Computed values

When In3S4 (Cmmm) is calculated with DFT-r2SCAN, the mean density of states in a window of roughly ±0.2 eV centred on EF is 0.132 states/eV per atom, the modulus of rigidity (Hill average) is 35.30 GPa, the Young's modulus (Voigt–Reuss–Hill average) is 88.59 GPa, the isotropic Poisson ratio (VRH) is 0.255, the vL (polycrystal) is 4.666 km/s and the transverse acoustic velocity vT in polycrystalline form is 2.676 km/s.
When Ni5Sn (Cmmm) (+2% isotropic strain within the (001) plane) is calculated with DFT-PBEsol, the mean density of states in a window of roughly ±0.2 eV centred on EF is 1.455 states/eV per atom, the E(ε) − E(0) is 5.466 meV/atom and the ⟨σ∥⟩ (tension positive) is 3.544 GPa.